{"formula": "TiCu2Se3", "sg": "C2/m", "xc": "DFT-PBEsol", "bulk modulus B0 [GPa]": 59}
{"formula": "W2CuYO8", "sg": "P-1", "xc": "DSH", "calculated bandgap [eV]": 3.3}